First-principles data

BaTiSe2S (P4/mmm)
functional: r2SCAN+rVV10
plasma energy ħω_p: 1.43 eV
r.m.s. Fermi speed: 2.96 ×10⁵ m/s
figure of merit ρ0λ: 78.4 ×10⁻¹⁶ Ω m²
minimum plasma frequency: 1.42 eV
maximum Drude plasma frequency: 1.47 eV
ρλ product along the best axis: 76.8 ×10⁻¹⁶ Ω m²

Ir3Co (I4/mmm)
functional: r²SCAN
plasma energy ħω_p: 6.37 eV
r.m.s. Fermi speed: 5.50 ×10⁵ m/s
figure of merit ρ0λ: 7.23 ×10⁻¹⁶ Ω m²
minimum plasma frequency: 5.69 eV
maximum Drude plasma frequency: 6.68 eV
ρλ product along the best axis: 6.76 ×10⁻¹⁶ Ω m²

GaMgSc2C (P4/mmm)
functional: r²SCAN
plasma energy ħω_p: 4.03 eV
r.m.s. Fermi speed: 4.49 ×10⁵ m/s
figure of merit ρ0λ: 14.5 ×10⁻¹⁶ Ω m²
minimum plasma frequency: 4.00 eV
maximum Drude plasma frequency: 4.05 eV
ρλ product along the best axis: 14.3 ×10⁻¹⁶ Ω m²

YRh5In4 (P4/mmm)
functional: r²SCAN
plasma energy ħω_p: 3.75 eV
r.m.s. Fermi speed: 3.99 ×10⁵ m/s
figure of merit ρ0λ: 16.5 ×10⁻¹⁶ Ω m²
minimum plasma frequency: 3.20 eV
maximum Drude plasma frequency: 4.00 eV
ρλ product along the best axis: 13.2 ×10⁻¹⁶ Ω m²

Al5Co4Mn (P4/mmm)
functional: r²SCAN
plasma energy ħω_p: 3.59 eV
r.m.s. Fermi speed: 4.43 ×10⁵ m/s
figure of merit ρ0λ: 17.9 ×10⁻¹⁶ Ω m²
minimum plasma frequency: 1.75 eV
maximum Drude plasma frequency: 4.21 eV
ρλ product along the best axis: 12.8 ×10⁻¹⁶ Ω m²

ZrHf3C2Se2 (P3m1)
functional: r²SCAN
plasma energy ħω_p: 3.08 eV
r.m.s. Fermi speed: 6.01 ×10⁵ m/s
figure of merit ρ0λ: 33.6 ×10⁻¹⁶ Ω m²
minimum plasma frequency: 2.42 eV
maximum Drude plasma frequency: 3.36 eV
ρλ product along the best axis: 27.8 ×10⁻¹⁶ Ω m²

La3Rh4Zn7 (C2/m)
functional: r²SCAN
plasma energy ħω_p: 3.37 eV
r.m.s. Fermi speed: 4.23 ×10⁵ m/s
figure of merit ρ0λ: 19.5 ×10⁻¹⁶ Ω m²
minimum plasma frequency: 2.17 eV
maximum Drude plasma frequency: 3.86 eV
ρλ product along the best axis: 15.0 ×10⁻¹⁶ Ω m²

PdScY (Pnma)
functional: r²SCAN
plasma energy ħω_p: 2.18 eV
r.m.s. Fermi speed: 2.00 ×10⁵ m/s
figure of merit ρ0λ: 22.4 ×10⁻¹⁶ Ω m²
minimum plasma frequency: 1.72 eV
maximum Drude plasma frequency: 2.69 eV
ρλ product along the best axis: 15.7 ×10⁻¹⁶ Ω m²

FeSc2GeSi (C2/m)
functional: r²SCAN
plasma energy ħω_p: 1.22 eV
r.m.s. Fermi speed: 1.80 ×10⁵ m/s
figure of merit ρ0λ: 67.4 ×10⁻¹⁶ Ω m²
minimum plasma frequency: 1.03 eV
maximum Drude plasma frequency: 1.46 eV
ρλ product along the best axis: 53.8 ×10⁻¹⁶ Ω m²

GaIrNiMn (I-4m2)
functional: r²SCAN
plasma energy ħω_p: 2.88 eV
r.m.s. Fermi speed: 4.68 ×10⁵ m/s
figure of merit ρ0λ: 29.6 ×10⁻¹⁶ Ω m²
minimum plasma frequency: 2.50 eV
maximum Drude plasma frequency: 3.53 eV
ρλ product along the best axis: 22.2 ×10⁻¹⁶ Ω m²

Ru2Sc3Si4 (C2/m)
functional: r²SCAN
plasma energy ħω_p: 2.94 eV
r.m.s. Fermi speed: 3.37 ×10⁵ m/s
figure of merit ρ0λ: 20.5 ×10⁻¹⁶ Ω m²
minimum plasma frequency: 2.18 eV
maximum Drude plasma frequency: 3.26 eV
ρλ product along the best axis: 15.9 ×10⁻¹⁶ Ω m²

Al3Co2Mg (P4/mmm)
functional: r²SCAN
plasma energy ħω_p: 4.95 eV
r.m.s. Fermi speed: 6.27 ×10⁵ m/s
figure of merit ρ0λ: 13.7 ×10⁻¹⁶ Ω m²
minimum plasma frequency: 4.79 eV
maximum Drude plasma frequency: 5.03 eV
ρλ product along the best axis: 12.8 ×10⁻¹⁶ Ω m²